Within PBEsol, Al5N2P3 (No. 160) (uniaxial strain ε = -1.6% along [11-20]) is found to have a lowest ω_opt(Γ) (< 0 if imaginary) of 67.35 1/cm.